DFT (PBEsol) predicts that orthorhombic ScNbO4 (Pmn21, orthorhombic) (-3% strain along [001], no Poisson relaxation) has a mean nearest-neighbour distance of 1.953 Å, a d_min(O–first shell) of 1.838 Å and a longest O bond length in the first coordination shell of 2.124 Å. Stillinger-Weber (force field) predicts that trigonal Zn2SeTe (P3m1, trigonal) has an average volume per atom of 25.6 Å³/atom. DFT (PBE) predicts that rhombohedral Co2Cu3 (R-3m, rhombohedral) has an electronic density of states near the Fermi level (within about 0.2 eV) of 0.505 states/eV per atom, a spin polarisation in the vicinity of the Fermi level of -38.45 % and a maximum local spin moment of 1.677 μ_B. PET-OMAD-S (machine-learned potential) predicts that hexagonal Hf3Si2 (P63/mmc, hexagonal) has a formation energy from the elements of -0.17 eV/atom. BLYP gives trigonal HfZrAlN3 (P3m1, trigonal) (using the HfZrCrN3 cell parameters) an electronic density of states near the Fermi level (within about 0.4 eV) of 0.193 states/eV per atom. r2SCAN meta-GGA gives monoclinic InGa3Al2N6 (Cm, monoclinic) an average volume per atom of 11.7 Å³/atom. r2SCAN meta-GGA gives monoclinic Na4Cr3FeO8 (C2, monoclinic) a maximum local spin moment of 4.110 μ_B. DFT (PBE) gives orthorhombic Hf2TiSiO8 (Cmm2, orthorhombic) (under biaxial strain of +1% in the (100) plane) a longest Si bond length in the first coordination shell of 1.948 Å and a lattice strain perpendicular to the (100) planes of -0.331 %.